DFT results

Crystal  Symmetry  Method  Result
RbPd2P2  I4/mmm  r2SCAN  formation energy -0.51 eV/atom
GdMgAu  P-62m  PBE  shear modulus 20.3 GPa; Young's modulus 55 GPa